DFT results

When the removal of one surface atom as SiH(g) on initially clean Si(100)-p(2×2) with buckled dimers after adsorption of 5.1 H atoms per nm² (1.18 nm² surface cell) is calculated with RPBE//r²SCAN+rVV10 (remark: not checked against measurements; an upper bound), the E_removal (easiest site found, any ligands from the surface) is 5.89 eV.